When Ni7Cu2 in P-62m, no. 189 is calculated with PBEsol+SOC, the electronic density of states near the Fermi level (within about 0.2 eV) is 1.671 states/eV per atom, the largest local spin magnetic moment μ_spin is 0.649 Bohr magnetons and the magnitude of the largest atomic orbital magnetic moment is 0.056 Bohr magnetons.
We ran MS2 on FeSi in Pm-3m (-0.5% uniaxial strain along [001]) and found that its electronic density of states near the Fermi level (within about 0.2 eV) is 0.086 states/eV per atom, its strain-induced change in total energy is 0.138 meV/atom and its σ (uniaxial, tension positive) is -2.453 GPa.
When Rh4AuSn3 in P4/mmm, no. 123 is calculated with PBEsol, the electronic density of states near the Fermi level (within about 0.2 eV) is 0.418 states/eV per atom.
When PtNO2F6 in Cmmm, no. 65 is calculated with MN15-L, the electronic density of states near the Fermi level (within about 0.2 eV) is 0.506 states/eV per atom, the spin polarization near the Fermi level is -97.36 % and the largest local spin magnetic moment μ_spin is 0.502 Bohr magnetons.
When Ce2N2Cl5 in Cmmm, no. 65 (at 2 GPa) is calculated with optB88-vdW (remark: doubtful: the run may have ended in a false, metastable or unconverged electronic or spin state), the electronic density of states near the Fermi level (within about 0.2 eV) is 1.815 states/eV per atom.
We ran optB86b-vdW on Au6Al in R-3 (at 20 GPa) and found that its electronic density of states near the Fermi level (within about 0.2 eV) is 0.290 states/eV per atom.
We ran LDA on Ni2AgSn in Ama2, no. 40 (at 4 GPa) and found that its electronic density of states near the Fermi level (within about 0.2 eV) is 0.636 states/eV per atom.
We ran LDA (VWN) on YRh2GaGe in P4/nmm, no. 129 and found that its electronic density of states near the Fermi level (within about 0.2 eV) is 0.627 states/eV per atom.
When SrIrCo in Imma is calculated with LDA, the electronic density of states near the Fermi level (within about 0.2 eV) is 1.396 states/eV per atom, the spin polarization near the Fermi level is -66.39 % and the largest local spin magnetic moment μ_spin is 1.388 Bohr magnetons.
When Rh7Al in Fm-3m, no. 225 (-0.75% biaxial strain in the (001) plane) is calculated with BEEF-vdW, the electronic density of states near the Fermi level (within about 0.2 eV) is 1.075 states/eV per atom, the strain-induced change in total energy is 1.938 meV/atom and the average of the two in-plane principal stresses (tension taken as positive) is -2.704 GPa.
We ran SCAN+rVV10 on TaVCo2 in P21/m and found that its electronic density of states near the Fermi level (within about 0.2 eV) is 0.556 states/eV per atom.
We ran PBEsol on Zr8V in I4/mmm, no. 139 (-3% biaxial strain in the (001) plane) and found that its electronic density of states near the Fermi level (within about 0.2 eV) is 1.660 states/eV per atom and its average of the two in-plane principal stresses (tension taken as positive) is -0.239 GPa.